1. Ni2SrF6 in P-31m, #162, temperature: 300: Boltzmann equation in the hybrid HSE06 mean relative phonon linewidth at 300 K (BTE, HSE06) 2.31 %, relative coherence contribution to the lattice thermal conductivity at 300 K (BTE, HSE06) 5.01 %
2. natisite-type VLi2SiO5, temperature: 300: Boltzmann equation in the hybrid HSE06 mean relative phonon linewidth at 300 K (BTE, HSE06) 10.20 %
3. Li3Zn2SbO6 in C2/m, temperature: 300: Boltzmann equation in the hybrid HSE06 mean relative phonon linewidth at 300 K (BTE, HSE06) 16.24 %
4. SnVO4 in I41md, temperature: 300: Boltzmann equation in the hybrid HSE06 mean relative phonon linewidth at 300 K (BTE, HSE06) 16.60 %